We ran r2SCAN, averaged at 300 K on TaBiO4 in #13 and found that its mean hole mass is 0.90 mₑ.
We ran r2SCAN, from the Fermi surface on Pd2LiSb in #225 and found that its mean plasma frequency is 6.96 eV.
We ran HSE06 on TiCaF6 in #148 and found that its calculated least direct gap is 7.15 eV.
When KSbO3 in R-3 is calculated with r2SCAN, the electronic permittivity is 3.02, the lowest optical vibration is 132 cm⁻¹, the highest vibration at Γ, with the longitudinal shift is 671 cm⁻¹ and the polar coupling factor 1/ε∞ − 1/ε0 is 0.190.
We ran PBEsol on Li2MgCl4 in Pc and found that its largest coupling of a shear thickness vibration is 16.5 %, its largest transverse coefficient e31,f of a clamped film is 0.27 C/m² and its largest harvesting figure e31,f²/ε is 1.5 GPa.
We ran r2SCAN on InMgLu in #189 and found that its volume is 24.1 Å³/atom.
When Pd4Sc5Y in #123 is calculated with a learned potential, on a structure that the potential relaxed and DFT didn't, the volume by a learned potential, on a structure that it relaxed and DFT didn't is 19.66 Å³ per atom, the formation energy by a learned potential, on a structure that it relaxed and DFT didn't is -0.730 eV per atom and the energy above rivals by a learned potential, on a structure that it relaxed and DFT didn't is 57 meV per atom.
When ZrTiN2 in P4/mmm is calculated with PBEsol, the formation energy is -1.84 eV/atom.
When BeCu4Ca in #187 is calculated with r2SCAN, the volume is 14.2 Å³/atom.
When CuLa3Br3 in #221 is calculated with r2SCAN+rVV10, the density is 5.39 g/cm³, the cohesive energy is 4.39 eV/atom and the states at Fermi level is 0.956 per eV per atom.
When SnMoTi2 in #63 is calculated with r2SCAN, the density is 7.49 g/cm³ and the states at Fermi level is 0.345 per eV per atom.
We ran HSE06 on Rb3NO2Br2 in #1 and found that its band gap by HSE06 is 4.59 eV.